Calculated properties

Ba5Ag3 (Fmmm), neutral Ba interstitial, 32-atom cell; r2SCAN; largest shift of a host atom: 1.592 Å
Al7P3As4 (R3m), neutral As vacancy (site 4 of 4), 42-atom cell; r2SCAN (remark: doubtful); net spin moment of the cell: 0.111 μB; largest spin moment on one atom: 0.011 μB
intermetallic Mg$_3$Sc$_3$Pd$_2$Au, (10$\bar{1}$0) thin film, ~12 Å thick, indexed on the ordered crystal's axes, outermost Mg replaced by Cd; PBEsol; computed band gap: 0.00 eV
tetragonal intermetallic Ag$_3$CuAl$_2$ (P4mm), (110)-oriented surface, 6.4-Å-thick slab; HSEsol; computed band gap: 0.00 eV
Mg$_2$Lu Laves phase, (10$\bar{1}$0)-oriented surface, 15.4-Å-thick slab; PBEsol; density of states within about 0.2 eV of the Fermi level: 0.979 states/eV per atom
rhombohedral Co$_3$AgPd$_2$Sb$_6$ (cobalt silver palladium antimonide) (R$\bar{3}$); HSE06 (remark: doubtful: the run may have ended in a false, metastable or unconverged electronic or spin state); density of states within about 0.4 eV of the Fermi level: 0.401 states/eV per atom; energy of mixing from CoPdSb2 and CoAgSb2 in the P-3m1 structure: 8.595 meV/atom
orthorhombic intermetallic Co$_{21}$Ni$_2$Pt (Immm); SevenNet-l3i5 (machine-learned potential); shear modulus (Hill average): 73.02 GPa; Young's modulus (Hill average): 188.2 GPa; highest zone-centre vibration of the computed cell: 267.1 cm⁻¹; energy of mixing from Co7Pt and Co7Ni in the Fm-3m structure: -3.688 meV/atom; Poisson's ratio (Hill average): 0.288; longitudinal speed of sound in a polycrystal: 5.038 km/s
monoclinic CuAlSTe (Cc), (010)-oriented surface, 11.9-Å-thick slab; HSE06; mean distance to the nearest neighbour: 2.352 Å; distance between the film's outermost nuclei: 11.05 Å; shortest distance between two atoms: 2.247 Å